DFT results

According to r2SCAN with HSE06 band edges + a polaron self-interaction correction, Zn on Al's site in ScAl7N8 [Cm] (an ordered alloy, on the 2a site with 4 N neighbours at a mean 1.91 Å) (remark: the host's gap may be too narrow; this method missed its lab check) has an acceptor ionization energy (0/-) of 1.32 eV and an Ec − ε(0/-) of 4.03 eV.
According to HISS, a Te substitutional on O (Te_{O}) in α-quartz SiO2 [P3221] (total magnetic moment 2 μB for q = +2 and 1 μB for q = +1, metastable configuration at q = +2) (remark: this method missed its lab check) has an ε(2+/+) − Ev of 2.43 eV and an Ec − ε(2+/+) of 6.54 eV.
According to r2SCAN+rVV10, H adatom on free-standing monolayer InSe (remark: the same atoms are lower as another defect; such values missed their lab check) has an ε(+/0) − Ev of 1.52 eV, a donor ionization energy (+/0) of 0.55 eV, a (+1/0) charge transition level relative to the vacuum level of -4.75 eV, an acceptor ionization energy (0/-) of 1.70 eV, an Ec − ε(0/-) of 0.38 eV and a (0/-1) charge transition level relative to the vacuum level of -4.57 eV.
According to HSE06, N on Al's site in wurtzite AlN [P63mc] (in its lowest form at each charge) (remark: not checked against measurements) has an ε(+/0) − Ev of 2.22 eV, a pressure coefficient of ε(+1/0) − EV of -1 meV/GPa and a linear pressure coefficient of E_CBM − ε(+1/0) of 45 meV/GPa.
According to r2SCAN with HSE06 band edges, the Al interstitial (Al_{i}) in β-Si3N4 [P63/m] (remark: a lower state may be missing; a charge may not be stable; the host's gap may be too narrow) has an ε(2+/+) − Ev of 1.69 eV and an Ec − ε(2+/+) of 4.08 eV.
At the dielectric-dependent range-separated hybrid r2SCAN level, H substitutional at the S site of freestanding single-layer 1T-SnS2 (remark: such values missed their lab check) shows an ε(+/0) − Ev of 2.40 eV, a donor ionization energy (+/0) of 1.18 eV, a (+1/0) charge transition level relative to the vacuum level of -5.62 eV, an acceptor ionization energy (0/-) of 2.86 eV, an Ec − ε(0/-) of 0.72 eV and a (0/-1) charge transition level relative to the vacuum level of -5.16 eV.
At the r2SCAN+rVV10 level, Ru substitutional at the Hf site of freestanding single-layer 1T-HfS2 (remark: the carrier is lower when delocalised; an unsure charge correction; such values missed their lab check) shows an ε(2+/+) − Ev of -1.09 eV, an Ec − ε(2+/+) of 2.71 eV and a (+2/+1) charge transition level relative to the vacuum level of -7.79 eV.
According to r2SCAN+rVV10 on r2SCAN geometries, an excess Pb atom in non-crystalline Si3N4 (energetically preferred site of each cell, arithmetic mean over cells) (remark: not checked against measurements; a learned potential made the glass; the guest binds to a flaw of the glass in some cells) has an ε(2+/0) − Ev of 1.22 eV.
At the DD-RSH-CAM level, the Si interstitial (Si_{i}) in diamond (C) (remark: a lower state may be missing; not converged with the cell's size; a charge may not be stable; this method missed its lab check) shows an ε(-/2-) − Ev of 5.42 eV and an Ec − ε(-/2-) of 0.14 eV.
At the r2SCAN+rVV10 level, NO substituting for Se in freestanding monolayer 2H-WSe2 (remark: such values missed their lab check) shows an ε(+/0) − Ev of -0.12 eV, a donor ionization energy (+/0) of 1.82 eV, a (+1/0) charge transition level relative to the vacuum level of -5.47 eV, an acceptor ionization energy (0/-) of 0.99 eV, an Ec − ε(0/-) of 0.71 eV and a (0/-1) charge transition level relative to the vacuum level of -4.36 eV.
According to r2SCAN with HSE06 band edges, a Cd substitutional on C (Cd_{C}) in β-SiC (remark: a lower state may be missing) has an ε(2+/+) − Ev of 1.40 eV, an Ec − ε(2+/+) of 0.82 eV, an ε(+/0) − Ev of 2.19 eV and a donor ionization energy (+/0) of 0.04 eV.
According to HSE06, a Ta substitutional on Y (Ta_{Y}) in YAG (Y3Al5O12) (remark: spin-orbit coupling matters here, and is left out; less sure for a partly filled d or f shell; the carriers may be the host's own; a charge may not be stable; the host's gap may be too narrow) has an acceptor ionization energy (0/-) of 6.13 eV and an Ec − ε(0/-) of 0.16 eV.
According to G₀W₀@r2SCAN + r2SCAN relaxation energies, the As interstitial (As_{i}) in sapphire (Al2O3) (remark: a lower state may be missing; an unsure finite-size correction; the host's gap may be too narrow; not converged with the cell's size; not checked against measurements) has an ε(3+/+) − Ev of 5.00 eV.
According to DD-RSH-CAM, the H interstitial (H_{i}) in tungstenite (WS2) [P63/mmc] (remark: a charge may not be stable; not checked against measurements) has an ε(+/0) − Ev of 1.02 eV, a donor ionization energy (+/0) of 0.60 eV, an acceptor ionization energy (0/-) of 1.18 eV and an Ec − ε(0/-) of 0.44 eV.
According to r2SCAN with HSE06 band edges, a P substitutional on O (P_{O}) in anatase TiO2 [I41/amd] (remark: a charge may not be stable; the host's gap is unsure; this method missed its lab check) has an ε(5+/-) − Ev of 3.40 eV and an Ec − ε(5+/-) of 0.23 eV.
At the DD-r2SCAN level, C on As's site next to a vacancy of As in zinc-blende GaAs [F-43m] (in its lowest form at each charge) shows an ε(2+/0) − Ev of 0.22 eV, a pressure coefficient of ε(+2/0) − EV of -91 meV/GPa and a linear pressure coefficient of E_CBM − ε(+2/0) of 205 meV/GPa.
According to DD-r2SCAN, Ti on Hf's site in HfO2 [Pca21] (net spin 1 μB at charge +1 and 0 μB at charge 0) (remark: the same atoms are lower as another defect; the host itself traps this carrier about as well) has an ε(+/0) − Ev of 0.92 eV and a donor ionization energy (+/0) of 5.95 eV.
At the r2SCAN level, a N–Al defect pair (N_{O}–Al_{Zr}) in Hf1 O4 Zr1 [Pc] (ordered alloy, ground-state structure in each charge state) (remark: not checked against measurements) shows an ε(3+/+) − Ev of 1.19 eV, a pressure coefficient of ε(+3/+1) − EV of -1 meV/GPa and a linear pressure coefficient of E_CBM − ε(+3/+1) of 14 meV/GPa.
According to G₀W₀@r2SCAN + r2SCAN+rVV10 relaxation energies, Si on Mo's site in 2H-MoTe2 [P63/mmc] (remark: not converged with the cell's size; a charge may not be stable; not checked against measurements) has an ε(2+/+) − Ev of 0.01 eV.
At the r2SCAN level, O interstitial in amorphous In-Zn-O (In:Zn = 1:3) (at a site where it rests at charge 0 as a peroxide ion, with O bonded to Zn at 1.99 Å, In at 2.20 Å, In at 2.52 Å, and O bonded to Zn at 1.95 Å, In at 2.14 Å) (remark: a learned potential made the glass; not checked against measurements, and a related check on crystals missed; one site in one model) shows an ε(0/2-) − Ev of 0.72 eV.
At the HSE06 level, a N substitutional on Sb (N_{Sb}) in cubic AlSb (remark: spin-orbit coupling matters here, and is left out) shows an acceptor ionization energy (0/-) of 1.32 eV and an Ec − ε(0/-) of 0.44 eV.
At the r2SCAN+rVV10 with HSE06 band edges level, the H interstitial (H_{i}) in As2 Se3 [C2/m] (remark: a lower state may be missing; this method missed its lab check) shows an ε(+/-) − Ev of 0.65 eV and an Ec − ε(+/-) of 0.41 eV.
At the r2SCAN+rVV10 level, free-standing single layer of 1T-PtS2 with one S atom missing (remark: such values missed their lab check) shows an ε(-/2-) − Ev of 2.76 eV, an Ec − ε(-/2-) of -0.70 eV and a (-1/-2) charge transition level relative to the vacuum level of -3.92 eV.
At the HSE06 level, interstitial Ni inside the layer in free-standing monolayer 1T-PtSe2 (remark: such values missed their lab check) shows an acceptor ionization energy (0/-) of 1.44 eV, an Ec − ε(0/-) of 0.54 eV and a (0/-1) charge transition level relative to the vacuum level of -4.69 eV.
According to r2SCAN+rVV10, an interstitial S atom located within the sheet of suspended single-layer Janus 2H-WSSe (remark: the same atoms are lower as another defect; such values missed their lab check) has an ε(2+/+) − Ev of -0.59 eV, an Ec − ε(2+/+) of 2.45 eV, a (+2/+1) charge transition level relative to the vacuum level of -6.26 eV, an ε(+/0) − Ev of 0.26 eV, a donor ionization energy (+/0) of 1.59 eV and a (+1/0) charge transition level relative to the vacuum level of -5.41 eV.
At the r2SCAN with HSE06 band edges level, an Ir substitutional on Zr (Ir_{Zr}) in polar orthorhombic ZrO2 (remark: spin-orbit coupling matters here, and is left out; less sure for a partly filled d or f shell; the host's gap may be too narrow) shows an ε(2+/+) − Ev of 1.28 eV, an Ec − ε(2+/+) of 4.22 eV, an ε(+/0) − Ev of 1.92 eV, a donor ionization energy (+/0) of 3.58 eV, an acceptor ionization energy (0/-) of 2.65 eV and an Ec − ε(0/-) of 2.85 eV.
At the HSE06 level, Sn on Hf's site in free-standing monolayer 1T-HfSe2 (remark: a charge is only barely stable; such values missed their lab check) shows an ε(-/2-) − Ev of 1.34 eV, an Ec − ε(-/2-) of 0.02 eV and a (-1/-2) charge transition level relative to the vacuum level of -4.79 eV.
At the r2SCAN+rVV10 + SOC level, Te substitutional at the S site of freestanding single-layer 1T-ZrS2 (remark: such values missed their lab check) shows an ε(2+/0) − Ev of -0.03 eV, an Ec − ε(2+/0) of 1.52 eV and a (+2/0) charge transition level relative to the vacuum level of -6.78 eV.
According to r2SCAN, a H–Sb defect pair (H_{i}–Sb_{Si}) in zinc-blende SiGe (atomically ordered alloy, net magnetization 0 μB/cell (q = +2), 1 μB/cell (q = +1), metastable structure at q = +1) (remark: one charge is never the lowest (negative U); the pair isn't bound at some charges; this method missed its lab check) has an ε(2+/+) − Ev of 0.30 eV and an Ec − ε(2+/+) of 0.48 eV.
At the rev-vdW-DF2 level, Pt_Mo–H_ad defect pair in a free-standing trigonal-prismatic (2H) MoS2 monolayer (remark: such values missed their lab check) shows an ε(2+/+) − Ev of -0.58 eV, an Ec − ε(2+/+) of 2.30 eV, a (+2/+1) charge transition level relative to the vacuum level of -6.74 eV, an ε(+/0) − Ev of 0.39 eV, a donor ionization energy (+/0) of 1.34 eV and a (+1/0) charge transition level relative to the vacuum level of -5.77 eV.
According to r2SCAN with HSE06 band edges, the As interstitial (As_{i}) in cubic SrTiO3 (remark: a lower state may be missing; the host's gap is unsure) has an ε(3+/-) − Ev of 2.98 eV and an Ec − ε(3+/-) of 0.35 eV.
According to r2SCAN with HSE06 band edges, B on N's site in wurtzite GaN [P63mc] (remark: an unsure finite-size correction; the host's gap may be too narrow) has an ε(4+/0) − Ev of 1.15 eV and an Ec − ε(4+/0) of 2.06 eV.